First-principles data

According to HSE06 on r2SCAN geometries, a Ga atom (bonded to 4 O at 1.80 to 1.84 Å) in am-Ga$_2$O$_3$ (pristine structure from quench run 4) (remark: such values missed their lab check; a learned potential made the glass) has a ⁷¹Ga quadrupolar coupling constant C_Q of 14.2 MHz.
At the HSE06 on r2SCAN geometries level, a Ga atom (bonded to 5 O; 2.36 Å from the defect) at interstitial H (charge +1; as a hydroxyl; nearest metals Ga at 2.4 Å, Ga at 2.5 Å, In at 2.5 Å, Ga at 2.8 Å and Ga at 2.9 Å) in amorphous In-Ga oxide (In:Ga = 1:5) (remark: such values missed their lab check; a learned potential made the glass) shows a ⁷¹Ga quadrupolar coupling constant C_Q of 23.5 MHz.
At the LAK on r2SCAN geometries level, a Ga atom (bonded to 4 O at 1.82 to 1.91 Å) in amorphous InGaZnO$_4$ with a low mass density of 5.24 g cm⁻³ (pristine structure from quench run 1) (remark: such values missed their lab check; a learned potential made the glass) shows a ⁷¹Ga quadrupolar coupling constant C_Q of 20.7 MHz.
According to HSE06 on r2SCAN geometries, a Ga atom (bonded to 4 O; 3.85 Å from the defect) at an O vacancy holding one H (charge +1; as H on metal; the missing O was bonded to 1 In and 3 Zn; nearest metals Zn at 1.7 Å, Zn at 1.9 Å, In at 2.2 Å, Zn at 2.5 Å and Ga at 3.6 Å) in amorphous 1:1:4 indium-gallium-zinc oxide (remark: such values missed their lab check; a learned potential made the glass) has a ⁷¹Ga quadrupolar coupling constant C_Q of -17.7 MHz.
At the r2SCAN level, a Ga atom (bonded to 4 O; 3.47 Å from the defect) at an O vacancy holding two H (charge 0; as two H on metals; the missing O was bonded to 2 In, 1 Ga and 1 Zn; nearest metals In at 1.6 Å, Ga at 1.8 Å, Zn at 2.7 Å, In at 3.3 Å and Ga at 3.8 Å) in amorphous 1:3:2 indium-gallium-zinc oxide (remark: such values missed their lab check; a learned potential made the glass; the structure isn't a minimum in HSE06; includes a lasting rearrangement of the glass; the sign means little, as η is near 1) shows a ⁷¹Ga quadrupolar coupling constant C_Q of -11.2 MHz and a quadrupole asymmetry parameter η of 0.92.
According to r2SCAN, a Ga atom (bonded to 5 O; 3.66 Å from the defect) at an O vacancy (charge 0; the missing O was bonded to 1 In, 1 Ga and 2 Zn; nearest metals In at 1.5 Å, Ga at 1.8 Å, Zn at 1.8 Å, Zn at 2.8 Å and Ga at 3.7 Å) in amorphous 2:1:1 indium-gallium-zinc oxide (remark: such values missed their lab check; a learned potential made the glass) has a ⁷¹Ga quadrupolar coupling constant C_Q of 6.1 MHz and a quadrupole asymmetry parameter η of 0.74.
According to r2SCAN with semicore states, a Ga atom (bonded to 5 O at 1.87 to 2.08 Å) in amorphous In-Ga-Zn oxide (In:Ga:Zn = 2:2:1) (defect-free, quenched sample 5) (remark: such values missed their lab check; a learned potential made the glass) has a ⁷¹Ga quadrupolar coupling constant C_Q of -28.2 MHz.
According to HSE06 on r2SCAN geometries, a Ga atom (bonded to 5 O; to 4 O without the defect; 2.47 Å from the defect) at interstitial H (charge -1; as a hydroxyl; nearest metals Ga at 2.4 Å, Ga at 2.5 Å, In at 2.6 Å, Ga at 2.7 Å and In at 2.9 Å) in amorphous In-Ga-Zn oxide (In:Ga:Zn = 1:4:1) (remark: such values missed their lab check; a learned potential made the glass; metals trap two of the electrons, and in HSE06 such forms are almost never as stable as charge +1; includes a lasting rearrangement of the glass) has a ⁷¹Ga quadrupolar coupling constant C_Q of -27.2 MHz.
At the LAK on r2SCAN geometries level, a Ga atom (bonded to 5 O; 3.20 Å from the defect) at interstitial H (charge -1; as H on metal; nearest metals Zn at 1.6 Å, Ga at 1.8 Å, In at 3.1 Å, Ga at 3.2 Å and Ga at 3.2 Å) in amorphous In-Ga-Zn oxide (In:Ga:Zn = 1:2:1) (remark: such values missed their lab check; a learned potential made the glass; usually not the lowest form at this charge) shows a ⁷¹Ga quadrupolar coupling constant C_Q of 13.3 MHz.